We ran DFT (LDA) on AlYBN₃ [P3m1, trigonal] and found that its mean atomic volume is 10.8 Å3/atom.
We ran RPBE on MgSiN₂ [P3m1, trigonal] (+1% biaxial strain in the (0001) plane) and found that its softest optical mode frequency at q = 0 (negative if unstable) is 212.2 cm-1.
When the molybdenum iron boride MoFe₂B₄ [Immm, orthorhombic] (+0.75% biaxial strain in the (100) plane) is calculated with DFT-PBE, the mean density of states in a window of roughly ±0.2 eV centred on EF is 0.522 states/eV per atom, the DOS spin polarization near EF is -61.53 %, the maximum atom-resolved spin moment is 0.771 μ_B, the E(ε) − E(0) is 1.611 meV per atom and the average in-plane stress (tensile positive) is 4.336 GPa.
We ran DFT-PBE on CaCuZrO4 [I4mm] (remark: doubtful: it includes the strain energy of another functional's geometry) and found that its ΔEf is -2.38 eV/atom.
We ran Stillinger-Weber (force field) on CdZnSSe [P3m1] (+1.5% biaxial strain in the (11-20) plane) and found that its mean atomic volume is 24.0 Å3/atom.
When the scandium yttrium nitride Sc₃Y₂N₅ [R-3m, rhombohedral] is calculated with DFT-PBE, the calculated bandgap energy is 0.00 eV.
We ran DFT (LDA) on the molybdenum rhenium selenide MoReSe₄ [P-6m2, hexagonal] and found that its mean atomic volume is 19.0 Å3/atom.
We ran revPBE on the indium sodium oxide InNaO [P4/mmm, tetragonal] and found that its ΔEf is -0.92 eV/atom.